Computed values

rhombohedral SrCdAsI (space group R-3m, rhombohedral), ultrathin sheet, 2L | HSE12 | ionization potential 6.07 eV
Nb3WMo2 (space group Imma), (001) surface, 13.6 Å film | DFT-r2SCAN | mean distance to the closest neighbouring atom 2.744 Å | vertical distance between the film's topmost and bottommost nuclei 11.28 Å | minimum nearest-neighbour distance 2.721 Å
cubic SiC2N4 (space group Pn-3m, cubic), F(N) center, substituted fraction x = 1/16 | DFT-HSE06 | mean separation between the doped site and its nearest neighbour (NN) 1.577 Å | lattice volume change on a per-atom basis 0.989 %
In4P3As (space group P-4m2), neutral In vacancy (next to 4 P), 32-atom cell | BEEF-vdW | calculated HOMO-LUMO gap 0.000 eV
SrCa2Zn2 (space group P4/mbm), Mg substituting for Zn, 1 in 12 | PET-OMAD-S (machine-learned potential) | ΔE_sub 0.44 eV
monoclinic MnSbTe(001) (space group P21/c, monoclinic), film thickness 8.9 Å | WC (remark: doubtful) | net spin moment 0.61 μB/atom
monoclinic Sr2ZnAsBi (space group P21/m, monoclinic), Ar(i)^× center, 30-atom simulation cell | mBEEF | calculated largest eigenvalue gap in the neighborhood of the Fermi level 0.556 eV | calculated HOMO-LUMO gap 0.556 eV
tetragonal Zr2MoGe2(100) (space group P4/mbm, tetragonal), film thickness 10.2 Å | vdW-DF3-opt2 | electron work function 4.20 eV
rhombohedral MgAgCl3 (space group R-3, rhombohedral) | RS-DDH | calculated largest eigenvalue gap in the neighborhood of the Fermi level 5.728 eV | calculated HOMO-LUMO gap 5.728 eV
Ta3Si5C8 (space group Pm) | r2SCAN+SOC | DOS within ~0.4 eV of EF 0.311 states/eV per atom
Pb2CdSeTe2 (space group C2/m), (110) surface, 12.5 Å film | HISS | calculated direct band gap 1.762 eV
beta-bismuth ferrite(001) (space group Pnma, orthorhombic), film thickness 8.1 Å | DFT-HSE06 (remark: not the ground state) | ionization potential 5.03 eV